Q: What does r²SCAN give for the (010) facet of TiCo₆Al₅ (Cmmm, #65) (18.1 Å thick layer)?
A: The work function is 4.94 eV.

Task: estimate the GGA-PBEsol result for the (001) facet of Y₆CoCu₅ (Immm, #71) (7.2 Å thick layer).
Answer: work function 3.29 eV

Task: estimate the HSE03+SOC result for a (001) surface slab of TiZnBi (~14 Å slab cut parallel to {001} of the tetragonal parent structure, with As occupying the outermost Bi sites).
Answer: work function 3.84 eV

Q: What does BEEF-vdW give for the (112̄0) facet of VMoC (P3m1, #156) (4.4 Å thick layer)?
A: The work function is 4.15 eV.

Q: What does vdW-DF3-opt1 give for a (110) surface slab of CaY₂Ru (≈10-Å-thick layer with the outermost Ca substituted by Mg, indices in the ordered crystal's lattice basis)?
A: The work function is 3.48 eV.

Task: estimate the r²SCAN result for a S-on-P substitution in a sheet of CrPO₅ (1/4 substitution).
Answer: work function 5.99 eV

Q: What does MVS give for a (100) film of IrSn4 (about 13 Å thick)?
A: The work function is 4.31 eV.

Q: What does GGA-PBEsol give for the (100) surface of LaRuCoB2 (I-4m2) (5.6 Å film)?
A: The work function is 4.01 eV.